- Bi2ZnF12 (No. 2): r2SCAN+rVV10 enthalpy of formation -2.14 eV per atom
- SrCa2SnSe4 (No. 10), T/K = 300: r2SCAN+rVV10 κ_lat (a axis) 1.8 W/m-K, b-axis lattice thermal conductivity 2.0 W/m-K, κ_ph ∥ c 1.8 W/m-K
- ZnInGaTe3S (No. 1): r2SCAN (remark: signs depend on the cell's orientation) d14 (SHG) 67.7 pm/V, d12 (SHG) -15.3 pm/V, d23 (SHG) 9.14 pm/V, d22 (SHG) 8.81 pm/V, d32 (SHG) 6.49 pm/V, d16 (SHG) 4.59 pm/V
- L21 Cu2MnAl: PBEsol current-weighted average electron MFP ⟨ℓ⟩ at room temperature 16 nm, net majority-spin polarisation of the electric current 58 %